DFT results

| formula | space group | case | theory | result |
|---|---|---|---|---|
| orthorhombic La2TiO5 | - | titanium antisite on the lanthanum site (Ti_La), 4c site (0.1, 0.25, 0.22), most favorable growth conditions for this defect | r2SCAN with HSE06 band edges | formation energy with Fermi level in mid gap 0.74 eV |
| hexagonal NbSi2 | - | - | r2SCAN | rms displacement along one axis at 298 K (Nb) 0.048 Å; rms displacement along one axis at 298 K (Si) 0.065 Å |
| Sr2Pt3Sn | R-3m | - | r2SCAN | field gradient Vzz (Pt) -15.5 ×10²¹ V/m²; field gradient's asymmetry (Pt) 0.21 |
| In0.625Ga0.375As0.875Sb0.125/Al0.625Ga0.375As0.8125Sb0.1875 on InP(001) | - | - | HSE06+SOC | electron barrier from the first layer into the second 0.906 eV; calculated second layer's gap 1.528 eV |